{"compound": "Cr3 Mo1 Nb2", "space_group": "R-3m", "system": "+1% biaxial strain in the (0001) plane", "method": "DFT (PBEsol)", "lowest zone-centre optic mode frequency (negative when imaginary) [cm^-1]": 158.7}
{"compound": "In1 Y5", "space_group": "P4/mmm", "method": "DFT (PBEsol)", "lowest zone-centre optic mode frequency (negative when imaginary) [cm^-1]": 60.78}
{"compound": "Be2 Cd1 S5 Zn2", "space_group": "R3m", "system": "+1% biaxial strain in the (11-20) plane", "method": "r2SCAN meta-GGA", "lowest zone-centre optic mode frequency (negative when imaginary) [cm^-1]": 43.64}
{"compound": "Li1 Mg1 Rb1 Se2", "space_group": "I-4m2", "method": "DFT (PBEsol)", "lowest zone-centre optic mode frequency (negative when imaginary) [cm^-1]": 54.44, "mean electronic dielectric constant ε∞": 4.342, "directionally averaged long-wavelength refractive index": 2.084, "Δn (ne − no)": -0.080}
{"compound": "In1 Nb1 O3", "space_group": "R3m", "method": "HSE12", "lowest zone-centre optic mode frequency (negative when imaginary) [cm^-1]": 90.39}
{"compound": "Ag2 Cu1 Mg1", "space_group": "I4/mmm", "system": "+2.4% biaxial strain in the (110) plane", "method": "DFT (PBEsol)", "lowest zone-centre optic mode frequency (negative when imaginary) [cm^-1]": 84.90}
{"compound": "ordered Hg0.5Zn0.5S", "space_group": "Pna21", "method": "HSE06 hybrid DFT", "lowest zone-centre optic mode frequency (negative when imaginary) [cm^-1]": 33.25}
{"compound": "rhombohedral Se", "space_group": "R-3", "system": "at 6 GPa", "method": "PET-MAD-S 1.6+D3(BJ) (machine-learned potential)", "lowest zone-centre optic mode frequency (negative when imaginary) [cm^-1]": 91.87}
{"compound": "Au1 Pt5", "space_group": "P4/mmm", "system": "at 5 GPa", "method": "EAM (force field)", "lowest zone-centre optic mode frequency (negative when imaginary) [cm^-1]": 51.64}
{"compound": "ordered GaAs0.25Sb0.75", "space_group": "I-42m", "method": "DFT (PBEsol)", "lowest zone-centre optic mode frequency (negative when imaginary) [cm^-1]": 55.22}
{"compound": "rock-salt CdO", "system": "-1.6% biaxial strain in the (001) plane", "method": "HSE06 hybrid DFT", "lowest zone-centre optic mode frequency (negative when imaginary) [cm^-1]": 193.0}
{"compound": "Al1 In1 Te3", "space_group": "P21/m", "system": "+2.4% shear strain between [010] and [001]", "method": "r2SCAN+D3(BJ)", "lowest zone-centre optic mode frequency (negative when imaginary) [cm^-1]": 20.27}
{"compound": "C1 F1 O3 Rb1 Sr1", "space_group": "P-6m2", "system": "-1% biaxial strain in the (10-10) plane", "method": "DFT (PBEsol)", "lowest zone-centre optic mode frequency (negative when imaginary) [cm^-1]": 84.30, "mean electronic dielectric constant ε∞": 2.464, "directionally averaged long-wavelength refractive index": 1.570}
{"compound": "K1 Lu2 Nb1 O6", "space_group": "R3", "method": "HSE06 hybrid DFT", "lowest zone-centre optic mode frequency (negative when imaginary) [cm^-1]": 96.90}
{"compound": "Ge1 Si1 Sn1", "space_group": "P3m1", "system": "+2% biaxial strain in the (0001) plane", "method": "r2SCAN meta-GGA", "lowest zone-centre optic mode frequency (negative when imaginary) [cm^-1]": 48.32}
{"compound": "Ca3 Ga1 O1", "space_group": "Pm-3m", "system": "+1.6% biaxial strain in the (001) plane, other dimensions held", "method": "HSEsol", "remark": "doubtful", "lowest zone-centre optic mode frequency (negative when imaginary) [cm^-1]": 105.7}
{"compound": "Pt2Si", "space_group": "I4/mmm", "system": "-2.4% biaxial strain in the (100) plane", "method": "HSE06 hybrid DFT", "lowest zone-centre optic mode frequency (negative when imaginary) [cm^-1]": 158.8}
{"compound": "ZrMoS4", "space_group": "Pm", "system": "+3% biaxial strain in the (001) plane", "method": "r2SCAN+D3(BJ)", "lowest zone-centre optic mode frequency (negative when imaginary) [cm^-1]": 105.2}
{"compound": "Al2 Cu1 P1 Se2", "space_group": "I-4m2", "method": "r2SCAN meta-GGA", "lowest zone-centre optic mode frequency (negative when imaginary) [cm^-1]": 69.52, "lattice thermal conductivity at 300 K, averaged over x, y and z [W m-1 K-1]": 8.696, "basal-plane (⊥ c) lattice thermal conductivity at T = 300 K [W m-1 K-1]": 10.57, "isotopically pure lattice thermal conductivity κ_pure at 300 K, averaged over x, y and z [W m-1 K-1]": 8.830}
{"compound": "ordered Hg0.25Cd0.75O", "space_group": "Pmmm", "system": "+3% uniaxial strain along [010]", "method": "DFT-LDA", "lowest zone-centre optic mode frequency (negative when imaginary) [cm^-1]": 76.50}
{"compound": "Cd3 S2 Te2 Zn1", "space_group": "P3m1", "method": "Stillinger-Weber (force field)", "lowest zone-centre optic mode frequency (negative when imaginary) [cm^-1]": 44.00}
{"compound": "Bi2 Eu1 Mn2", "space_group": "P-3m1", "method": "HSE06 hybrid DFT", "remark": "not the ground state", "lowest zone-centre optic mode frequency (negative when imaginary) [cm^-1]": 49.20}
{"compound": "Cu4SnSiS6", "space_group": "Cm", "system": "-2.4% biaxial strain in the (001) plane", "method": "r2SCAN meta-GGA", "lowest zone-centre optic mode frequency (negative when imaginary) [cm^-1]": 64.93}
{"compound": "Sc3WRu4", "space_group": "P4/mmm", "method": "HSE06 hybrid DFT", "lowest zone-centre optic mode frequency (negative when imaginary) [cm^-1]": 69.84}
{"compound": "Mo1 Ta3", "space_group": "Immm", "method": "DFT (PBEsol)", "lowest zone-centre optic mode frequency (negative when imaginary) [cm^-1]": 130.3}
{"compound": "Al1 Co1 Sb1", "space_group": "F-43m", "method": "DFT (PBEsol)", "lowest zone-centre optic mode frequency (negative when imaginary) [cm^-1]": 220.8}
{"compound": "C1 Si1", "space_group": "P3m1", "system": "+3% biaxial strain in the (11-20) plane", "method": "HSE06 hybrid DFT", "lowest zone-centre optic mode frequency (negative when imaginary) [cm^-1]": 167.2}
{"compound": "Hf4GaSi", "space_group": "I422", "method": "MACE-MPA-0 (machine-learned potential)", "lowest zone-centre optic mode frequency (negative when imaginary) [cm^-1]": 74.81}
{"compound": "Cr1 Fe2 N1 Zn1", "space_group": "P4/mmm", "method": "r2SCAN meta-GGA", "lowest zone-centre optic mode frequency (negative when imaginary) [cm^-1]": 169.3}
{"compound": "2H-NbS2", "system": "+3% uniaxial strain along [11-20], other dimensions held", "method": "GFN1-xTB (tight binding)", "remark": "doubtful: it relaxed to a cell whose proportions differ from the given one's by over 8%", "lowest zone-centre optic mode frequency (negative when imaginary) [cm^-1]": 24.20}
{"compound": "Ca1 F6 He2 Ti1", "space_group": "Fm-3m", "method": "r2SCAN meta-GGA", "lowest zone-centre optic mode frequency (negative when imaginary) [cm^-1]": 48.81, "mean electronic dielectric constant ε∞": 2.090, "directionally averaged long-wavelength refractive index": 1.446, "Δn (ne − no)": 0.000}
{"compound": "Rh5 Ta3", "space_group": "Cmmm", "system": "+0.8% biaxial strain in the (001) plane", "method": "DFT (PBEsol)", "lowest zone-centre optic mode frequency (negative when imaginary) [cm^-1]": 102.2}